Computed values

PBEsol on rescaled r2SCAN geometries predicts that a freestanding (010) thin film (t = 1.58 nm) of TiSi₂ (space group No. 63) (atomic layers: 11, termination: Si on Ti (both faces), unrelaxed first interlayer spacing: 1.99 Å, temperature: 300 K, current direction: [100]) (remark: not checked against measurements) has a ballistic conductance per width of 10.3 G₀/nm, a ballistic conductance per cross-sectional area of 0.510 ×10¹⁵ S/m², a ratio to the bulk's ballistic conductance per area of 1.35 and a ratio to the bulk's conductivity (at the same constant relaxation time) of 1.38.
PBEsol + non-self-consistent spin-orbit coupling on rescaled r2SCAN geometries gives a freestanding (101̄1) thin film (t = 0.63 nm) of Re (space group No. 194) (6-atomic-layer slab, Re termination on both sides, each cut 0.35 Å above the adjacent layer, 300 K, current ∥ [12̄10]) (remark: not checked against measurements) a ballistic conductance per width of 10.3 G₀/nm, a ballistic conductance per cross-sectional area of 1.27 ×10¹⁵ S/m², a ratio to the bulk's ballistic conductance per area of 1.31 and a ratio to the bulk's conductivity (at the same constant relaxation time) of 1.09.
r2SCAN meta-GGA predicts that a freestanding (100) thin film (t = 1.22 nm) of AlPt (space group No. 198) (10 atomic layers, Al/Pt termination on both surfaces, each cut 0.92 Å above the next Al/Pt layer, ordered F adlayer on the top surface at 4.2 atoms/nm², T = 300 K, transport along the lower-conductance in-plane <100> direction) (remark: not checked against measurements) has a ballistic conductance per width of 4.21 G₀/nm, a ballistic conductance per cross-sectional area of 0.267 ×10¹⁵ S/m², a ratio to the bulk's ballistic conductance per area of 1.32, a ratio to the bulk's conductivity (at the same constant relaxation time) of 1.08 and a ratio to the clean film's ballistic conductance (along the same crystal direction) of 0.842.
r2SCAN meta-GGA predicts that a freestanding (001) thin film (t = 1.29 nm) of Pt₂Si (space group No. 139) (9 atomic layers, Si-terminated on both sides, T = 300 K, transport along [010]) (remark: not checked against measurements) has a ballistic conductance per width of 6.56 G₀/nm, a ballistic conductance per cross-sectional area of 0.393 ×10¹⁵ S/m², a ratio to the bulk's ballistic conductance per area of 0.791 and a ratio to the bulk's conductivity (at the same constant relaxation time) of 0.521.
r2SCAN meta-GGA gives a freestanding (110) thin film (t = 0.84 nm) of ZrSi₂ (space group No. 63) ([001] transport at 300 K, 14-atomic-layer slab with two Si-terminated surfaces, each cleaved 0.37 Å above the underlying Si layer) (remark: not checked against measurements) a ballistic conductance per width of 4.14 G₀/nm, a ballistic conductance per cross-sectional area of 0.384 ×10¹⁵ S/m², a ratio to the bulk's ballistic conductance per area of 1.02 and a ratio to the bulk's conductivity (at the same constant relaxation time) of 0.603.
PBEsol on rescaled r2SCAN geometries predicts that a freestanding (111) thin film (t = 0.71 nm) of Au (space group No. 225) (slab of 3 atomic layers, ordered H adlayer (6.8 atoms/nm²) on the top surface, 300 K, transport along [101̄]) (remark: not checked against measurements) has a ballistic conductance per width of 6.57 G₀/nm, a ballistic conductance per cross-sectional area of 0.720 ×10¹⁵ S/m², a ratio to the bulk's ballistic conductance per area of 0.784, a ratio to the bulk's conductivity (at the same constant relaxation time) of 0.586 and a ratio to the clean film's ballistic conductance (along the same crystal direction) of 0.722.
DFT (PBEsol) predicts that a free-standing 1 nm thick (111) film of Ni (space group Fm-3m) (5 atomic layers, 300 K, current along [1-21]) (remark: not checked against measurements) has a ballistic conductance per width of 20.2 G₀/nm, a ballistic conductance per cross-sectional area of 1.57 ×10¹⁵ S/m², a ratio to the bulk's ballistic conductance per area of 0.828, a ratio to the bulk's conductivity (at the same constant relaxation time) of 0.842 and a share of the ballistic conductance in the majority spin channel of 32 %.
r2SCAN meta-GGA predicts that a freestanding (110) thin film (t = 0.48 nm) of AlSc (space group No. 221) (at 300 K, for charge transport in the [11̄0] direction in a slab of 2 atomic planes) (remark: not checked against measurements) has a ballistic conductance per width of 4.73 G₀/nm, a ballistic conductance per cross-sectional area of 0.767 ×10¹⁵ S/m², a ratio to the bulk's ballistic conductance per area of 1.98 and a ratio to the bulk's conductivity (at the same constant relaxation time) of 1.77.
RPBE on rescaled r2SCAN geometries predicts that a free-standing 2.08 nm thick (0001) film of Pt2Al3 (space group P-3m1) (20 atomic layers, both faces Al-terminated and cut 0.97 Å above the next Pt layer, 300 K, current along [11-20]) (remark: not checked against measurements) has a ballistic conductance per width (Fermi level shifted by -0.2 eV) of 13.9 G₀/nm, a ballistic conductance per width (Fermi level shifted by -0.1 eV) of 13.2 G₀/nm, a ballistic conductance per width (Fermi level shifted by +0.1 eV) of 11.7 G₀/nm and a ballistic conductance per width (Fermi level shifted by +0.2 eV) of 11.0 G₀/nm.
r2SCAN meta-GGA gives a free-standing 1.26 nm thick (101) film of Ru2Al3 (space group I4/mmm) (21 atomic layers, both faces Al-terminated and cut 0.58 Å above the next Al layer, 300 K, current along [1-1-1]) (remark: not checked against measurements) a ballistic conductance per width (Fermi level shifted by -0.2 eV) of 5.54 G₀/nm, a ballistic conductance per width (Fermi level shifted by -0.1 eV) of 5.39 G₀/nm, a ballistic conductance per width (Fermi level shifted by +0.1 eV) of 4.76 G₀/nm and a ballistic conductance per width (Fermi level shifted by +0.2 eV) of 3.83 G₀/nm.
r2SCAN meta-GGA predicts that a free-standing 0.67 nm thick (10-11) film of Ti (space group P63/mmc) (6 atomic layers, both faces Ti-terminated and cut 0.37 Å above the next layer, 300 K, current along [1-210]) (remark: not checked against measurements; magnetic here, unlike the bulk, perhaps spuriously; functionals differ widely on its moments; very sensitive to the Fermi level) has a ballistic conductance per width (Fermi level shifted by -0.2 eV) of 4.77 G₀/nm, a ballistic conductance per width (Fermi level shifted by -0.1 eV) of 5.64 G₀/nm, a ballistic conductance per width (Fermi level shifted by +0.1 eV) of 4.18 G₀/nm and a ballistic conductance per width (Fermi level shifted by +0.2 eV) of 3.77 G₀/nm.
PBEsol on rescaled r2SCAN geometries gives a freestanding (101) thin film (t = 1.83 nm) of TiAl₃ (space group No. 139) (D0₂₂ structure, 21 atomic layers, Al-terminated on both faces with the cut 0.87 Å above the next Al layer, 300 K, current along [11̄1̄]) (remark: not checked against measurements) a ballistic conductance per width of 9.29 G₀/nm, a ballistic conductance per cross-sectional area of 0.393 ×10¹⁵ S/m², a ratio to the bulk's ballistic conductance per area of 0.765 and a ratio to the bulk's conductivity (at the same constant relaxation time) of 0.605.
PBEsol + non-self-consistent spin-orbit coupling on rescaled r2SCAN geometries predicts that a freestanding (101̄0) thin film (t = 0.78 nm) of TaSi₂ (space group No. 180) ([12̄10] transport at 300 K, 11-atomic-layer slab with two Si-terminated surfaces, each cleaved 0.66 Å above the underlying Si layer) (remark: not checked against measurements) has a ballistic conductance per width of 2.69 G₀/nm, a ballistic conductance per cross-sectional area of 0.267 ×10¹⁵ S/m², a ratio to the bulk's ballistic conductance per area of 0.719 and a ratio to the bulk's conductivity (at the same constant relaxation time) of 0.409.
r2SCAN meta-GGA predicts that a freestanding (001) thin film (t = 1.11 nm) of NiSi (space group No. 62) (conduction along [100] at 300 K, slab of 16 atomic layers cleaved to leave Si 0.59 Å above the underlying Ni plane on each face, ordered array of 5.9 Cl adatoms per nm² on the upper face) (remark: not checked against measurements) has a ballistic conductance per width (Fermi level shifted by -0.2 eV) of 5.50 G₀/nm, a ballistic conductance per width (Fermi level shifted by -0.1 eV) of 5.93 G₀/nm, a ballistic conductance per width (Fermi level shifted by +0.1 eV) of 6.77 G₀/nm and a ballistic conductance per width (Fermi level shifted by +0.2 eV) of 7.02 G₀/nm.
PBEsol on rescaled r2SCAN geometries gives a freestanding (001) thin film (t = 0.61 nm) of PdSi (space group No. 62) (atomic layers: 8, termination: Si on Pd (both faces), unrelaxed first interlayer spacing: 0.73 Å, temperature: 300 K, current direction: [010]) (remark: not checked against measurements) a ballistic conductance per width (Fermi level shifted by -0.2 eV) of 7.14 G₀/nm, a ballistic conductance per width (Fermi level shifted by -0.1 eV) of 6.78 G₀/nm, a ballistic conductance per width (Fermi level shifted by +0.1 eV) of 5.68 G₀/nm and a ballistic conductance per width (Fermi level shifted by +0.2 eV) of 5.61 G₀/nm.
PBEsol + non-self-consistent spin-orbit coupling on rescaled r2SCAN geometries gives a free-standing 1.05 nm thick (11-20) film of Pd2Al3 (space group P-3m1) (5 atomic layers, 300 K, current along [1-100]) (remark: not checked against measurements) a ballistic conductance per width of 6.32 G₀/nm, a ballistic conductance per cross-sectional area of 0.466 ×10¹⁵ S/m², a ratio to the bulk's ballistic conductance per area of 0.822 and a ratio to the bulk's conductivity (at the same constant relaxation time) of 0.479.